Formula & Symmetry & Functional & Remark & Result & experiment \\
\hline
LaCoRuO6 & P312 & r2SCAN+U & has imaginary modes; may be too low, without LO-TO splitting & highest phonon frequency 719 cm-1 & - \\
Sc4S3 & Cmmm & DFT (r2SCAN) & - & highest phonon frequency 379 cm-1; mean phonon frequency 235 cm-1; Debye temperature of the mean phonon frequency 451 K; widest phonon gap 37 cm-1; zero point energy 43.8 meV/atom; isochoric specific heat at 298 K 0.562 J/(g K) & - \\
ZnAlCrO4 & Imma & r2SCAN+U & - & highest phonon frequency 754 cm-1; highest longitudinal phonon frequency at gamma 747 cm-1; mean phonon frequency 428 cm-1; Debye temperature of the mean phonon frequency 821 K; widest phonon gap 0 cm-1; zero point energy 79.6 meV/atom & - \\
SnO2 & Pbcn & DFT (r2SCAN) & - & highest phonon frequency 758 cm-1; mean phonon frequency 386 cm-1; Debye temperature of the mean phonon frequency 740 K; widest phonon gap 45 cm-1; zero point energy 71.7 meV/atom; isochoric specific heat at 298 K 0.366 J/(g K) & SnO2 (rutile, P42/mnm): Debye temperature 563 K \\
NdBi2O4Br & P4/mmm & DFT (r2SCAN) & - & highest phonon frequency 554 cm-1; mean phonon frequency 244 cm-1; Debye temperature of the mean phonon frequency 469 K; widest phonon gap 0 cm-1; zero point energy 45.4 meV/atom; isochoric specific heat at 298 K 0.244 J/(g K) & - \\
CsYCdTe3 & Cmcm & r2SCAN+rVV10 & - & highest phonon frequency 188 cm-1; highest longitudinal phonon frequency at gamma 188 cm-1; mean phonon frequency 94 cm-1; Debye temperature of the mean phonon frequency 180 K; widest phonon gap 0 cm-1; zero point energy 17.4 meV/atom & - \\
rock salt cadmium sulphide & - & DFT (r2SCAN) & - & highest phonon frequency 278 cm-1; highest longitudinal phonon frequency at gamma 268 cm-1; mean phonon frequency 142 cm-1; Debye temperature of the mean phonon frequency 272 K; widest phonon gap 0 cm-1; zero point energy 26.4 meV/atom & CdS (P63mc): Debye temperature 215 K (from elastic constants, low-temperature limit, T = 0); CdS (wurtzite, P63mc): zone-centre LO phonon 305 cm⁻¹ (A1, approximate) \\
Sc3SbTe2 & Immm & r2SCAN+rVV10 & - & highest phonon frequency 227 cm-1; mean phonon frequency 139 cm-1; Debye temperature of the mean phonon frequency 266 K; widest phonon gap 0 cm-1; zero point energy 25.8 meV/atom; isochoric specific heat at 298 K 0.280 J/(g K) & - \\